First-principles data

At the HSE06 on r2SCAN geometries level, a Ga atom (bonded to 5 O; to 4 O without the defect; 2.90 Å from the defect) at interstitial H (charge -1; as a hydroxyl; nearest metals Zn at 2.2 Å, Ga at 2.6 Å, Ga at 2.7 Å, Ga at 2.8 Å and Ga at 2.9 Å) in non-crystalline Ga-Zn oxide of metal composition Ga:Zn = 5:1 (remark: such values missed their lab check; a learned potential made the glass; metals trap two of the electrons; includes a lasting rearrangement of the glass; the sign means little, as η is near 1) shows a quadrupole interaction constant C_Q of the ⁷¹Ga nucleus of 13.2 MHz.

According to PBEsol on HSE06 geometries, a C dangling bond (backed by three C, a C on a Si site of the top layer) with P in place of the C (charge 0; 0.6 Å into the 4H-SiC from the interface at the Si face (0001) of 4H-SiC; nearest its centre are P at 0.0 Å, C at 1.9 Å and C at 1.9 Å) in a stack of model 4 of the polar SiO2/4H-SiC interfaces (remark: atoms' shifts narrowly missed their lab check; one small model of the interface) has a defect-induced initial-state C 1s binding-energy shift averaged over 3 atoms 1.9 Å from the defect center of -0.22 eV, a defect-induced initial-state Si 2p binding-energy shift averaged over 6 atoms 3.1 Å from the defect center of -0.02 eV, a defect-induced initial-state Si 2p binding-energy shift averaged over 3 atoms 3.2 Å from the defect center of 0.05 eV, a defect-induced initial-state C 1s CLS of a single atom at 3.3 Å from the centre of the defect of 0.10 eV, a defect-induced initial-state O 1s binding-energy shift averaged over 2 atoms 3.3 Å from the defect center of 0.00 eV and a defect-induced initial-state O 1s CLS of a single atom at 3.4 Å from the centre of the defect of 0.00 eV.

At the r2SCAN+rVV10 level, the reaction O-H* + ZnEt2 → O-ZnEt* + C2H6 (first ligand exchange) on monoclinic ZrO2(-111) with a hydroxylated surface: terminal OH 2.3 nm⁻², bridging OH 2.3 nm⁻², H2O 2.3 nm⁻² (surface supercell of 1.33 nm²) (remark: not checked against measurements; other bonds change too) shows an energy of reaction between isolated reactants and isolated products of -1.42 eV, a reaction energy to the adsorbed product state, referenced to the separated reactants, before desorption of -1.73 eV and an energy of desorption of the gaseous product of 0.31 eV.

According to HSE06 (partly with r2SCAN force constants) + T-matrix and Boltzmann transport, K on the Si site (K_Si) in β-silicon nitride (P63/m, No. 176) (defect charge -3, off-center K resembling an interstitial next to a vacancy, scattering by free carriers excluded, 1e20 defects per cm³, at 300 K within the RTA) (remark: the same calculation in r2SCAN missed its lab check on dopants that give free carriers; the defect's scattering is probably a little low; this method makes the pure crystal's conductivity far too high; rough, as a distortion around the defect is nearly unstable) has an upper cutoff frequency for 50% of the cumulative phonon thermal conductivity of 2.8 THz and a phonon mean free path (MFP) at which cumulative κ reaches 50% of the total of 310 nm.

At the r²SCAN level, Sb on the Se site (Sb_Se) in ordered Mg0.25Zn0.75Se (P-43m, No. 215) (ordered alloy) shows a distance between Sb and its nearest neighbor Se in the +4 charge state of 2.66 Å, a Δr(Sb) from the lattice site, q = +4 of 1.55 Å, a distance between Sb and its nearest neighbor Zn in the +3 charge state of 2.65 Å and a Δr(Sb) from the lattice site, q = +3 of 1.13 Å.

At the HISS level, H at an interstitial site near the interface between (001)-oriented bixbyite In2O3 and an amorphous Al2O3 overlayer (2.1 Å into the amorphous Al2O3 from interface 1, bonded to 1 O at charge +1, bonded to 1 Al at charge -1, Fermi level at the VBM of bixbyite In2O3, against H2 molecules) (remark: one site in one model; not checked against measurements) shows a formation energy for a defect charge of +1 of -4.06 eV and a formation energy for a defect charge of -1 of 5.55 eV.

At the r2SCAN+rVV10 level, a Pt monomer on a pseudomorphic Cu monolayer supported on Pt(111) (remark: the program warned about an electronic state; the added element's arrangement is assumed) shows an energy change on exchange with a surface atom of -0.384 eV.

At the RPBE ΔSCF on r2SCAN+rVV10 geometries level, an N atom (bonded to 3 C, and to Cu of the surface) of intact adsorbed (3-dimethylaminopropyl)dimethylindium on bare Cu(111) (coverage 1.14 per nm²) (remark: its lab check passed, but had no case like this; partly dissociated, with a bond stretched by over 18%; at best metastable, as a reacted form is lower) shows a binding energy of the N 1s photoemission line (zero at the Fermi level, calibrated using one measured line) of 399.58 eV.

At the PBEsol level, Sb/1T-SnS2 monolayer (single adatom) (remark: the same calculation in r2SCAN+rVV10 missed its lab check on barriers) shows an activation energy for adatom hopping along the easiest direction of 0.276 eV.

According to r2SCAN+rVV10, the reaction Hf-O + NH3 → Hf-NH2 + H-O of one molecule with one Hf-O bond in vitreous HfAl2O5 (one typical site with d(Hf–O) = 2.07 Å, CN(attacked Hf) = 7 O, CN(leaving O) = 1 Al + 2 Hf, angles at O = 109° and 114° to this bond) (remark: a learned potential made the glass) has a calculated Eg(Γ) before the molecule arrives of 4.63 eV.

At the r2SCAN on HSE06 geometries level, the S-N pair (S_P–N_P) in zincblende gallium phosphide (charge 0, spin 1/2, about Cs symmetry, nucleus: Ga with 1 N at 2.03 Å and 3 P at 2.37 to 2.40 Å, 3.33 Å from the atom with the most spin) (remark: this charge is never the stable one; the isotropic part lacks core polarization; in a test radical the isotropic part was over 25% off the all-electron value) shows an A_iso(⁶⁹Ga) of 340 MHz and a ⁶⁹Ga anisotropic hyperfine parameter b (A∥ = a + 2b) of 7.74 MHz.

According to HISS, an As vacancy near the interface of pseudomorphic In0.5Ga0.5As on InP(001) (6.6 Å into the In0.5Ga0.5As from interface 1, at a site bonded to 2 Ga + 2 In, Fermi level at the VBM of In0.5Ga0.5As, against grey As) (remark: one site in one model; the defect moves or rebonds away from this site; not converged with the cell's size; not checked against measurements) has a formation energy for a defect charge of -3 of 6.85 eV.